Calculated properties

At the HSE06 on r²SCAN geometries level, a Ga atom (neighbours O at 1.82, 1.83 and 1.84 Å; H at 1.60 Å; nearest metal Ga at 2.84 Å; 1.6 Å from the defect) at an O vacancy holding one H (charge -1; as H on metal; the missing O was bonded to 1 Ga and 2 Zn; nearest metals Zn at 1.9 Å, Ga at 2.0 Å, Zn at 2.1 Å, Ga at 2.6 Å and Zn at 2.9 Å) in InGaZnO4 in the amorphous phase (remark: such values missed their lab check; a learned potential made the glass; metals trap two of the electrons, and in HSE06 such forms are almost never as stable as charge +1; includes a lasting rearrangement of the glass) shows a ⁷¹Ga quadrupolar coupling constant C_Q of -8.1 MHz and a η_Q of 0.46.
At the a collision-limit estimate on r²SCAN-D4//PBE0-D3(BJ) level, the gas-phase reaction WF2(OH)4 → WF2(OH)3 + OH (remark: not checked against measurements) shows an upper bound on log10(k∞/s⁻¹) at 200 °C of -23.1, an upper bound on log10(k∞/s⁻¹) at 300 °C of -15.9 and an upper bound on log10(k∞/s⁻¹) at 400 °C of -10.9.
According to CCSD(T)//ωB97X-D3(BJ), the gas-phase dissociation P(O)H → PH + O (remark: not checked against measurements) has a D_0 of 5.80 eV.
According to LAK on r²SCAN+rVV10 geometries, V-doped 2H-MoS2 (P63/mmc) with 4.17% of Mo sites substituted (7.7×10²⁰ cm⁻³) (bulk layered material, ordered neutral dopants, lattice constants fixed at pristine r2SCAN+rVV10 values, SOC neglected) (remark: not checked against measurements) has an energy of the conduction valley at K relative to the band edge (undoped host) of 0.039 eV and a change on doping in the energy of the conduction valley at K relative to the band edge of -0.019 eV.
According to harmonic transition-state theory on optB88-vdW//rev-vdW-DF2, Al–Cl bond cleavage in adsorbed AlCl on Ni(111), leaving Al* and Cl* (remark: the same calculation in rev-vdW-DF2 missed its lab check on barriers) has a log10(k_f/s⁻¹) at 200 °C of 3.3, a log10(k_f/s⁻¹) at 300 °C of 4.9, a log10(k_f/s⁻¹) at 400 °C of 6.0, a log10 of the backward rate constant in site⁻¹ s⁻¹ at 300 °C and unit coverages of 10.6 and a log10 of the reactive sticking probability at 300 °C of 0.0.
At the HSE06 ΔSCF on r²SCAN+rVV10 geometries level, an O atom (in C6H19GaHfN3O2; bonded to H and Ga; accepting an H bond from O) of the adsorbed product of the step Ga-O-H* + Hf(NMe2)4 → Ga-O-Hf(NMe2)3* + HNMe2 (earlier: GaMe3 binds at O-H and loses Me as CH4, then H2O replaces the grafted group's Me with OH, releasing CH4 (twice)) on α-cristobalite SiO2(101) with 4.9 single silanols per nm² (coverage 0.61 per nm²) (remark: its lab check passed, but had no case like this; the product may have lower forms) shows an O 1s BE (vs. E_vac of the adsorbate-free surface, one-point calibration to experiment) of 537.92 eV and a binding energy offset of the oxygen 1s photoemission peak from the substrate's own peak of -0.03 eV.
According to HSE06, In_Si-Si_i in diamond cubic Si in Fd-3m (charge 0, spin 1/2, about Cs symmetry, nucleus: Si with 6 Si at 2.46 to 2.80 Å and 1 In at 2.52 Å, part of the defect and with the most spin) (remark: probably depends on the cell's size; the isotropic part lacks core polarization) has an isotropic part of the ²⁹Si hyperfine tensor of -28.5 MHz and a ²⁹Si dipolar hyperfine coupling T (A∥ = a_iso + 2T) of -19.8 MHz.
According to non-spin-polarized r²SCAN+rVV10//rev-vdW-DF2 in VASP, Al(CH3)2ClF* → Al(CH3)ClF* + CH3* on Al3Ta(110) (remark: the same calculation in rev-vdW-DF2 missed its lab check; these minima needn't be the lowest) has a forward barrier height from the neighboring reactant-side minimum to the saddle point of 0.494 eV and a reverse E_a from the product-side minimum next to the TS of 1.083 eV.
At the r²SCAN+rVV10//rev-vdW-DF2 level, scission of AlBrCl2* into AlCl2* and Br* on γ-TiAl(110) terminated by Al (remark: the same calculation in rev-vdW-DF2 missed its lab check; the slab's lower magnetic state isn't used) shows an activation energy from the adsorbed reactant of 0.17 eV and a transition-state level on the energy profile, with the gas-phase reactant as zero of -1.99 eV.
According to LAK on r²SCAN geometries, an H atom (neighbours Ga at 1.63 Å (which has 3 O), In at 2.25 Å (4 O); nearest O at 2.75 and 2.75 Å) at an O vacancy holding one H (charge 0; as H on metal; the missing O was bonded to 2 In and 1 Ga; nearest metals In at 1.7 Å, In at 2.0 Å, Ga at 2.2 Å, Zn at 3.4 Å and Zn at 3.5 Å) in amorphous 1:3:2 indium-gallium-zinc oxide (remark: not checked against measurements; a learned potential made the glass; this form is never the stable one in HSE06) has a one-third of the trace of the ¹H hyperfine tensor of 143 MHz, an A_min(¹H) (hyperfine principal value of smallest magnitude) of 138 MHz, an intermediate-magnitude principal value of the ¹H hyperfine tensor of 141 MHz and an A_max(¹H) (hyperfine principal value of largest magnitude) of 150 MHz.
At the ωB97M-V//ωB97X-D3(BJ) level, the gas-phase fragmentation of the rearranged CBrI3⁺ cation to CI3⁺ and atomic bromine (remark: not checked against measurements) shows a dissociation energy (T = 0 K) of 0.61 eV.
According to r2SCAN, a Ga dangling bond (backed by three N) with added Cl near the interface of Al2SiO5 on GaN(0001) (0.8 Å into the GaN from its (0001) gallium-face interface with Al2SiO5 (interface 1)) (remark: one site in one model; a metastable level in HSE06; a lower structure may be missing; the passivant also bonds to other atoms; includes a wider rearrangement of the stack; the same calculation in HSE06 missed its lab check) has an E(+2/+1) − E_V, with E_V of GaN of 0.29 eV.
At the r²SCAN ΔSCF on r²SCAN+rVV10 geometries level, a surface Ru atom (bonded to 9 Ru, and to 2 C and Ru of the adsorbate; 0.2 Å above the adsorbate-free surface's top heavy atom) beside reacted (benzene)(1,3-cyclohexadiene)ruthenium (split into C12H13Ru (on Ru) and H (on Ru)) on clean Ru(0001) surface (surface concentration Γ = 0.99 nm⁻²) (remark: its lab check passed, but had no case like this; other products may be lower) shows a Ru 3d5/2 BE (vs. E_F, one-point calibration to experiment) of 279.91 eV, a binding energy offset of the ruthenium 3d5/2 photoemission peak from the substrate's own peak of -0.08 eV, a Ru 3d5/2 initial-state shift vs. the substrate line of -0.08 eV and a ΔBE_final(Ru 3d5/2) vs. substrate peak of 0.00 eV.
At the HSE06 level, the Cu_Ga defect in wurtzite GaN (charge -1, spin 1/2, about Cs symmetry, nucleus: Ga with 4 N at 1.92 to 1.97 Å, 3.14 Å from the atom with the most spin, mean of 2 alike) (remark: the isotropic part lacks core polarization) shows a ⁶⁹Ga principal hyperfine coupling constant (smallest in magnitude) of -20.0 MHz, a gallium-69 hyperfine parameter along the principal axis of second-strongest coupling of -21.3 MHz and a gallium-69 hyperfine parameter along the principal axis of strongest coupling of -22.5 MHz.
According to HSE06+D3(BJ), an S vacancy near the interface of amorphous SiO2 on monolayer MoS2 (1.5 Å into the monolayer MoS2 from interface 1) (remark: one site in one model; includes a wider rearrangement of the stack; a broken-symmetry spin state; this method missed its lab check) has a 0/-1 transition energy above the valence-band top of single-layer MoS2 of 1.45 eV.
At the rev-vdW-DF2 level, TiI2_ads → TiI_ads + I_ads on silicon-terminated TiSi2(111) with the C54 structure (remark: this method puts whole depositions too far uphill) shows an energy change of the surface reaction, each species adsorbed on its own of 0.15 eV.